First-principles data

KVOBr₃Cl (P1, triclinic), +0.75% biaxial strain in the (001) plane by r2SCAN meta-GGA -> energy relative to the unstrained cell 0.123 meV/atom, mean in-plane stress, positive in tension 0.097 GPa
BaCuSnSb (Cmcm, orthorhombic) by HSE06 hybrid DFT -> calculated band gap 0.00 eV